[DFT-r2SCAN] CoNiPd [I4mm]: interband ε_2 at 3 eV = 12, interband ε_2 at 5 eV = 5.1
[DFT-r2SCAN] AgCu5Pd6 [Cmmm]: interband ε_2 at 3 eV = 10, interband ε_2 at 5 eV = 5.7
[DFT-r2SCAN] YPt7Sb2 [I4/mmm]: interband ε_2 at 3 eV = 15, interband ε_2 at 5 eV = 7.5
[DFT-r2SCAN] AgCu2NaSe2 [P-3m1]: interband ε_2 at 0.5 eV = 3.2, interband ε_2 at 0.75 eV = 2.5, interband ε_2 at 1 eV = 2.2, interband ε_2 at 1.25 eV = 2.3, interband ε_2 at 1.5 eV = 3.2, interband ε_2 at 2 eV = 2.6
[r2SCAN+rVV10] AsLa4Sb2Se [P2/m]: interband ε_2 at 3 eV = 9.0, interband ε_2 at 5 eV = 7.9
[DFT-r2SCAN] HfIn2Pd8 [C2/m]: interband ε_2 at 3 eV = 15, interband ε_2 at 5 eV = 6.9
[DFT-r2SCAN] Pd2AuIn [Fm-3m]: interband ε_2 at 0.5 eV = 31, interband ε_2 at 0.75 eV = 19, interband ε_2 at 1 eV = 6.7, interband ε_2 at 1.25 eV = 4.0, interband ε_2 at 1.5 eV = 6.5, interband ε_2 at 2 eV = 9.1
[DFT-r2SCAN] IrPt2Zn8 [Immm]: interband ε_2 at 3 eV = 12, interband ε_2 at 5 eV = 8.6